First-principles data

We ran hybrid DFT (HSE06) on Bi$_{2}$(SeO$_{3}$)$_{3}$ [P2$_{1}$/c] and found that its calculated least direct gap is 4.80 eV. When Hg$_{2}$Zn$_{2}$Te$_{3}$S [C2] is calculated with hybrid DFT (HSE06), the calculated least direct gap is 0.99 eV. We ran DFT (r2SCAN) on Ca$_{2}$ZrO$_{4}$ [Pbam] and found that its calculated least direct gap is 4.37 eV. We ran hybrid DFT (HSE06) on spinel CdIn$_{2}$S$_{4}$ and found that its calculated least direct gap is 2.43 eV. Experimentally, it has a smallest direct gap of 2.62 eV (spinel, 300 K, allowed transition, optical).